Within DFT-r2SCAN, an O atom (bonded to 3 In and 1 Zn; 2.37 Å from the defect) at an O vacancy holding one H (charge -1; as H on metal; the missing O was bonded to 2 In, 1 Ga and 1 Zn; nearest metals Zn at 1.8 Å, Ga at 2.0 Å, In at 2.2 Å, In at 2.6 Å and In at 3.3 Å) in amorphous oxide with a metal composition of In:Ga:Zn = 3:2:1 (remark: such values missed their lab check; a learned potential made the glass; it may ionize in a larger cell; metals trap two of the electrons, and in HSE06 such forms are almost never as stable as charge +1; includes a lasting rearrangement of the glass) is found to have a C_Q(¹⁷O) of -2.45 MHz and an electric field gradient asymmetry parameter of 0.82.

A surface Al atom (bonded to 3 N and F; 1.8 Å below the adsorbate-free surface's top heavy atom) beside intact adsorbed InMe3 on AlN(0001), with three F for every four top Al atoms (coverage 1.00 per nm²) was studied in r2SCAN on r2SCAN+rVV10 geometries (remark: the slab has an unscreened polarization field; partly dissociated, with a bond stretched by over 18%; at best metastable, as a reacted form is lower; a bond of the surface opens), where its Bader effective charge of aluminum in the ground state equals 2.43 e and its Bader charge on Al in the core-hole state, including the charge of the hole equals 2.68 e.